{"formula": "amorphous oxide of Ga and Zn in the atomic ratio 1:1", "case": "O atom (neighbours Ga at 1.84 Å (which has 4 O), Ga at 1.86 Å (4 O), Ga at 1.94 Å (3 O); 3.18 Å from the defect) at an O vacancy (charge 0; the missing O was bonded to 2 Ga and 1 Zn; nearest metals Zn at 1.6 Å, Ga at 1.6 Å, Ga at 2.7 Å, Zn at 3.7 Å and Ga at 3.7 Å), broadening of 1 eV, energy axis shifted so the ZnO peak matches experiment", "xc": "LAK with a full core hole on r2SCAN geometries", "remark": "such values missed their lab check; a learned potential made the glass", "O K-edge absorption onset at a cross section of 0.25 Mb [eV]": 532.89, "O K-edge XAS centroid (528–548 eV) [eV]": 538.98, "position of the 1st of 3 absorption peaks at the O K edge [eV]": 535.2, "photon energy of O K-edge absorption peak 2 of 3 [eV]": 537.6, "oxygen K-edge NEXAFS peak position (3rd peak out of 3) [eV]": 545.5}